Computed values

According to MACE-MPA-0 (machine-learned potential), KLaHf2O6 [P4/mmm] has an elastic constant C44 of 76.81 GPa, a Poisson's ratio (Hill average) of 0.279, a longitudinal speed of sound in a polycrystal of 6.248 km/s, a transverse speed of sound in a polycrystal of 3.460 km/s and an elastic Debye temperature of 476.0 K. At the OFR2 level, rhombohedral ZrTiPd$_2$Si$_2$ [R3m, #160] shows a calculated band gap of 0.84 eV.